Computed values

HSEsol run on Ti₃Zr₂Ge₄ (space group P2₁/c, #14), (010) facet, 6.9-Å-thick slab finished: N(E) within ~0.2 eV of EF = 0.566 states/eV per atom
LDA run on brucite-type H₂CoO₂, two-dimensional crystal, 2 ML finished: magnetic moment per atom = 0.60 μ_B/atom